DFT results

LDA gives WReSe4 in P-6m2 (remark: doubtful: it includes the strain energy of another functional's geometry) a heat of formation of -0.34 eV per atom.
PBE+D3(BJ) predicts that I₂LuNbP₂ in Pm, No. 6 (+4.5% biaxial strain in the (100) plane, other dimensions held) has a calculated lowest direct band-gap energy E_dir of 1.119 eV.